gaseous CoEt(CO)4⁺, doublet, cation of: tetracarbonyl(ethyl)cobalt
functional: ωB97X-D3(BJ)
net atomic charge of cobalt in the Hirshfeld scheme: 0.12 e
charge on the ethyl moiety from Hirshfeld population analysis: 0.08 e
lowest Hirshfeld charge on any carbonyl ligand: 0.19 e
most positive carbonyl ligand charge (Hirshfeld): 0.21 e
Hirshfeld spin density on Co: 1.05
Hirshfeld ρ_spin(C₂H₅): -0.11

gaseous CoCp(NCMe)⁺, quartet, rearranged, cation of: (acetonitrile)(cyclopentadienyl)cobalt
functional: ωB97X-D3(BJ)
net atomic charge of cobalt in the Hirshfeld scheme: 0.47 e
Hirshfeld spin density on Co: 2.56